{"formula": "hydroxylated α-Al2O3(0001) surface with 15.3 bridging OH groups per nm²", "case": "C atom (in C4H10O2Si; bonded to 3 H and C; one of 2 alike) of the adsorbed product of the step O-H* + O-Si(OEt)3* → (O)2Si(OEt)2* + EtOH (earlier: Si(OEt)4 binds at O-H and loses OEt as EtOH), coverage 0.73 × 10¹⁴ cm⁻²", "xc": "r²SCAN on r²SCAN+rVV10 geometries", "remark": "the product may have lower forms", "net Bader charge of the carbon atom in the ground state [e]": -0.03, "q_Bader(C) with the core hole (hole charge included) [e]": -1.12, "extra electrons in the adsorbate's Bader volumes with the core hole relative to the ground state (overestimate of charge transfer)": 0.09, "spread of initial-state C 1s binding-energy shifts over like sites (maximum minus minimum) [eV]": 0.18}
{"formula": "reaction Rh(C2H4)2(acac)* → Rh(C2H4)(acac)* + C2H4* on Rh(100)", "case": "acac: acetylacetonate", "xc": "optB88-vdW//rev-vdW-DF2", "remark": "the same calculation in rev-vdW-DF2 missed its lab check; DFT didn't follow the whole path", "activation barrier relative to the adsorbed reactant [eV]": 0.10, "saddle-point energy with respect to the gaseous reactant [eV]": -2.87}